| crystal | space group | system | functional | remark | result | measured |
|---|---|---|---|---|---|---|
| β-AlLi | - | - | DFT (LDA) | - | DOS within ~0.2 eV of EF 0.178 states/eV per atom; Fermi-surface average of vF 5.361 10⁵ m/s | - |
| Ga2Pt3La | #191 | under biaxial strain of +3% in the (0001) plane | WC | - | DOS within ~0.2 eV of EF 0.413 states/eV per atom; strain energy 24.91 meV atom⁻¹; avg. in-plane stress (+ = tension) 6.988 GPa | - |
| MoTa2N3 | #174 | - | DFT (PBE) | - | DOS within ~0.2 eV of EF 0.439 states/eV per atom | - |
| PtGe3Se3Te | #123 | [110] axis strained uniaxially by -1% | DFT (r2SCAN) | doubtful | DOS within ~0.2 eV of EF 0.221 states/eV per atom | - |
| Al2Cu | #164 | - | revPBE | - | DOS within ~0.2 eV of EF 0.276 states/eV per atom; Fermi-surface average of vF 9.556 10⁵ m/s | - |
| Al2Zr5C3 | #166 | - | DFT (PBE) | - | DOS within ~0.2 eV of EF 0.304 states/eV per atom | - |
| Al3Ag | #12 | under biaxial strain of -1.6% in the (001) plane | DFT (PBEsol) | doubtful: the k-mesh, or the interpolation on it, may be too coarse | DOS within ~0.2 eV of EF 0.324 states/eV per atom | - |
| NiCoCaAs2 | #119 | - | RPBE | - | DOS within ~0.2 eV of EF 0.727 states/eV per atom; spin polarization near the Fermi level -35.57 %; largest local spin magnetic moment μ_spin 0.721 μ_B | - |
| Pd2Ni2GeSi3 | Pm | - | WC | - | DOS within ~0.2 eV of EF 0.304 states/eV per atom | - |
| Au2PbBi2 | Cmcm | on the lattice of Au2PbSb2 | optB88-vdW | - | DOS within ~0.2 eV of EF 0.541 states/eV per atom | - |
| Ni2Pd3PtSi3 | #38 | uniaxial [100] strain of +3%, laterally clamped | LDA (VWN) | - | DOS within ~0.2 eV of EF 0.235 states/eV per atom | - |
| Fe4N | Pm-3m | - | LAK | - | DOS within ~0.2 eV of EF 0.485 states/eV per atom; spin polarization near the Fermi level -69.23 %; largest local spin magnetic moment μ_spin 3.019 μ_B | ordered moment 2.98 μB (E2_1 cubic, for Fe, 1a site) |
| FeCrI4 | #8 | - | DFT (LDA) | - | DOS within ~0.2 eV of EF 1.191 states/eV per atom; spin polarization near the Fermi level -18.97 %; largest local spin magnetic moment μ_spin 3.561 μ_B | - |
| NiCoGeSi | #6 | [100] axis strained uniaxially by -1.6% | DFT (r2SCAN) | - | DOS within ~0.2 eV of EF 0.300 states/eV per atom | - |
| B2 MgLi | - | at 1.5 GPa | revPBE | - | DOS within ~0.2 eV of EF 0.413 states/eV per atom; Fermi-surface average of vF 9.241 10⁵ m/s | - |
| Ba2CaIrO6 | Fm-3m | - | DFT (PBE) | - | DOS within ~0.2 eV of EF 0.222 states/eV per atom; spin polarization near the Fermi level 27.10 %; largest local spin magnetic moment μ_spin 1.455 μ_B | - |